Calculated properties

Compound	Space group	System	Method	VBM depth below vacuum [eV]
BaHgO2	R-3m	(01-12) surface	r²SCAN+rVV10	4.56
Ba1 Cu1 S3 Sc1(130) slab	#63	-	r2SCAN meta-GGA	4.03